Calculated properties

Compound & Symmetry & Case & Functional & Result \\
\hline
SnMnTeO$_{6}$ & P$\bar{3}$1c, trigonal & calculated at 600 K & r2SCAN+U & κ$_{L}$ ∥ a (within one 100 nm grain) 3.5 W m-1 K-1; intragrain lattice thermal conductivity along b for a grain size of 100 nm 3.5 W m-1 K-1; phonon thermal conductivity in the c direction inside one 100 nm grain 2.0 W m-1 K-1 \\
niobium dioxide (NbO$_{2}$) & P2$_{1}$/c, monoclinic & - & r2SCAN & mean on-site force constant Φ$_{ii}$ of Nb 355 N/m; mean on-site force constant Φ$_{ii}$ of O 198 N/m \\
K5ScO4 & Pmmn & - & r2SCAN & RMS atomic displacement (K, a axis, 298 K) 0.156 Å; root-mean-square displacement of potassium atoms along b at 298 K 0.131 Å; K c-axis RMS displacement at 298 K 0.137 Å; RMS atomic displacement (Sc, a axis, 298 K) 0.112 Å; root-mean-square displacement of scandium atoms along b at 298 K 0.104 Å; Sc c-axis RMS displacement at 298 K 0.100 Å \\
BaAs$_{2}$F$_{8}$ & C2/m, monoclinic & holes & r2SCAN+SOC & S at carrier concentration 1e+18 cm⁻³ and T = 600 K 785 uV/K; S at carrier concentration 1e+19 cm⁻³ and T = 600 K 586 uV/K; S at carrier concentration 1e+20 cm⁻³ and T = 600 K 388 uV/K; S at carrier concentration 1e+21 cm⁻³ and T = 600 K 194 uV/K \\